We ran r2SCAN+rVV10 on GeSn3Te4 (space group Pm) and found that its cell volume per atom is 31 A^3/atom.
We ran r²SCAN on CaLa2ZrSe6 (space group P21/c) and found that its cell volume per atom is 28 A^3/atom.
When O9V3Zr (space group Cc) is calculated with r2SCAN+U, the cell volume per atom is 17 A^3/atom.
When Cu3O4 (space group P2_1/c) is calculated with r²SCAN, the cell volume per atom is 10 A^3/atom.
We ran r²SCAN on La2O6RhY (space group Pmn2_1) and found that its cell volume per atom is 14 A^3/atom.
We ran r²SCAN on Cu2HfNb (space group Pm-3m) and found that its cell volume per atom is 16 A^3/atom.
We ran r2SCAN+rVV10 on LaSbTe3 (space group P21/m) and found that its cell volume per atom is 32 A^3/atom.
We ran r2SCAN+U+rVV10 on Cu3La2O6 (space group Cmm2) and found that its cell volume per atom is 14 A^3/atom.
When FeHfRh2 (space group Fm-3m) is calculated with r²SCAN, the cell volume per atom is 15 A^3/atom.
We ran r2SCAN+U+rVV10 on CrO7RuSb (space group Pc) and found that its cell volume per atom is 11 A^3/atom.
We ran r²SCAN on LaZr3N5 (space group Cmcm) and found that its cell volume per atom is 14 A^3/atom.
When Ca2In2N4Sr (space group P2_1/m) is calculated with r²SCAN, the cell volume per atom is 17 A^3/atom.
We ran r²SCAN on CuNi4Pd5 (space group P4/mmm) and found that its cell volume per atom is 13 A^3/atom.
We ran r2SCAN+rVV10 on O6Rh2SnZn (space group P2_1) and found that its cell volume per atom is 11 A^3/atom.
We ran r2SCAN+rVV10 on FeS5Y2 (space group P2_1) and found that its cell volume per atom is 19 A^3/atom.
We ran r²SCAN on GaMo3O6 (space group R-3) and found that its cell volume per atom is 12 A^3/atom.
We ran r2SCAN+rVV10 on P4Ru3 (space group P2_1/m) and found that its cell volume per atom is 14 A^3/atom.
We ran r²SCAN on SeTe3Zn4 (space group P-43m) and found that its cell volume per atom is 27 A^3/atom.
We ran r2SCAN+rVV10 on Fe2Ga2Te5 (space group P2) and found that its cell volume per atom is 28 A^3/atom.
We ran r2SCAN+rVV10 on GeMoO5 (space group P-1) and found that its cell volume per atom is 11 A^3/atom.
We ran r²SCAN on ScSi3 (space group Cmcm) and found that its cell volume per atom is 18 A^3/atom.
When Sr3CaAl2Ru2O12 (space group P42/nnm) is calculated with r²SCAN, the cell volume per atom is 11 A^3/atom.
We ran r²SCAN on NiRb2Se3 (space group C2/m) and found that its cell volume per atom is 31 A^3/atom.
We ran r2SCAN+rVV10 on BBeH2O5Y (space group P2_1) and found that its cell volume per atom is 8 A^3/atom.